Formula, System, Theory, Remark, Result
tin incorporated substitutionally at one lattice site 1.9 Å into ferromagnetic cobalt from its (0001) surface, -, r2SCAN+rVV10 on rescaled rev-vdW-DF2 geometries, the same calculation in rev-vdW-DF2 missed its lab check on pure metals, "substitution energy (Sn taken from solid α-Sn, Co returned to ferromagnetic solid Co) 1.24 eV; segregation energy relative to the equivalent site 4.0 Å below the surface (negative if this site is favored) 0.26 eV"
C-doped W(100) (one substitutional C in the topmost layer), C does not stay on-site when relaxed, r2SCAN+rVV10 on rescaled rev-vdW-DF2 geometries, "the same calculation in rev-vdW-DF2 missed its lab check on pure metals; metastable, as the impurity lies lower away from the site", "E_sub (C from CH4(g) − 2 H2(g), W to W(s)) 0.98 eV; segregation energy relative to the equivalent site 4.6 Å below the surface (negative if this site is favored) -3.64 eV"
sulfur substituted for one silicon atom 1.4 Å beneath the silicon-terminated (011) surface of RhSi with the MnP-type structure, "lattice constants ordered b < a < c, sulfur displaced from the site upon relaxation", r2SCAN+rVV10 on rescaled rev-vdW-DF2 geometries, the same calculation in rev-vdW-DF2 missed its lab check on pure metals, E_f(S_Si) referenced to H2S(g) − H2(g) and solid Si 0.71 eV
"C occupying a single Ru vacancy in CsCl-type RuSi, 4.2 Å below the mixed Ru–Si termination of the (110) surface", C does not stay on-site when relaxed, RPBE on rescaled rev-vdW-DF2 geometries, the same calculation in rev-vdW-DF2 missed its lab check on pure metals, "E_sub (C from CH4(g) − 2 H2(g), Ru to Ru(s)) 5.31 eV"
Au_Ta in a-Ta36Si14N50, "sample mean, one value per site", r2SCAN, not checked against measurements; a learned potential made the glass; the glass settled further at some sites; only 1 site gave a value, energy of substitution with Au and Ta chemical potentials taken from the bulk elements 2.77 eV
one Zr atom filling a single Ir vacancy 0.3 Å beneath the Al/Ir-terminated (110) facet of IrAl, -, BEEF-vdW on rescaled rev-vdW-DF2 geometries, the same calculation in rev-vdW-DF2 missed its lab check on pure metals, substitutional energy of Zr at the Ir site (μ_Zr and μ_Ir from the pure solids) 0.32 eV; segregation energy relative to the equivalent site 4.4 Å below the surface (negative if this site is favored) -1.87 eV
Co/Si-terminated CoSi(100) slab with Ta substituted for one of its top-layer Si atoms, -, RPBE on rescaled rev-vdW-DF2 geometries, the same calculation in rev-vdW-DF2 missed its lab check on pure metals; the clean slab may be magnetic, substitutional energy of Ta at the Si site (μ_Ta and μ_Si from the pure solids) 1.13 eV
Al in place of one Nb atom in the top plane of the Nb(110) surface, -, rev-vdW-DF2, this method missed its lab check on pure metals, substitutional energy of Al at the Nb site (μ_Al and μ_Nb from the pure solids) -0.94 eV; segregation energy relative to the equivalent site 4.6 Å below the surface (negative if this site is favored) -0.26 eV
"In_Ni in NiSi(111) (Ni/Si-terminated, site depth 4.0 Å)", "crystal axes b, a, c in order of increasing length", BEEF-vdW on rescaled rev-vdW-DF2 geometries, "the same calculation in rev-vdW-DF2 missed its lab check on pure metals; metastable, as a structure with a displaced host atom lies over 1 eV lower", "substitution energy ΔE_sub (In source: InH3 gas minus 3/2 H2, Ni sink: bulk ferromagnetic Ni) 1.55 eV"
one S atom replacing one Si atom 1.9 Å under the Si-terminated (011) face of PtSi, "crystal axes b, a, c in order of increasing length", RPBE on rescaled rev-vdW-DF2 geometries, "the same calculation in rev-vdW-DF2 missed its lab check on pure metals; metastable, as a structure with a displaced host atom lies over 1 eV lower", E_f(S_Si) referenced to H2S(g) − H2(g) and solid Si 2.03 eV; segregation energy relative to the equivalent site 5.1 Å below the surface (negative if this site is favored) -0.27 eV
one carbon atom incorporated on the molybdenum sublattice of Mo3Si at 1.5 Å below the silicon-terminated (110) face, C does not stay on-site when relaxed, r2SCAN+rVV10 on rescaled rev-vdW-DF2 geometries, the same calculation in rev-vdW-DF2 missed its lab check on pure metals, "E_sub (C from CH4(g) − 2 H2(g), Mo to Mo(s)) 4.07 eV; segregation energy relative to the equivalent site 4.1 Å below the surface (negative if this site is favored) -0.46 eV"
one As atom filling a single Ni vacancy 2.1 Å beneath the Al/Ni-terminated (110) facet of NiAl, -, BEEF-vdW on rescaled rev-vdW-DF2 geometries, "the same calculation in rev-vdW-DF2 missed its lab check on pure metals; metastable, as a structure with a displaced host atom lies lower", "substitution energy ΔE_sub (As source: AsH3 gas minus 3/2 H2, Ni sink: bulk ferromagnetic Ni) 1.42 eV; segregation energy relative to the equivalent site 4.2 Å below the surface (negative if this site is favored) -0.60 eV"
Ta in place of one Ni atom in the top plane of the Ni-terminated δ-Ni2Si(100) surface, axes b < a < c, BEEF-vdW on rescaled rev-vdW-DF2 geometries, "the same calculation in rev-vdW-DF2 missed its lab check on pure metals; the clean slab may be magnetic; run without spin, though it may be magnetic", Ta-on-Ni substitutional formation energy E_form with chemical potentials from the elemental solids (Ni ferromagnetic) 1.59 eV
Ru in place of one Si atom 0.6 Å below the Si-terminated hexagonal MoSi2(10-11) surface, -, RPBE on rescaled rev-vdW-DF2 geometries, the same calculation in rev-vdW-DF2 missed its lab check on pure metals, substitutional energy of Ru at the Si site (μ_Ru and μ_Si from the pure solids) 1.27 eV; segregation energy relative to the equivalent site 4.5 Å below the surface (negative if this site is favored) -0.79 eV
Cu in place of one Al atom 2.1 Å below the Al/Co-terminated CoAl(110) surface, -, BEEF-vdW on rescaled rev-vdW-DF2 geometries, the same calculation in rev-vdW-DF2 missed its lab check on pure metals, substitutional energy of Cu at the Al site (μ_Cu and μ_Al from the pure solids) 1.89 eV; segregation energy relative to the equivalent site 4.1 Å below the surface (negative if this site is favored) 0.08 eV
Al in place of one Rh atom 0.7 Å below the stepped Rh(211) surface, -, BEEF-vdW on rescaled rev-vdW-DF2 geometries, the same calculation in rev-vdW-DF2 missed its lab check on pure metals, substitutional energy of Al at the Rh site (μ_Al and μ_Rh from the pure solids) -2.20 eV; segregation energy relative to the equivalent site 4.5 Å below the surface (negative if this site is favored) -0.49 eV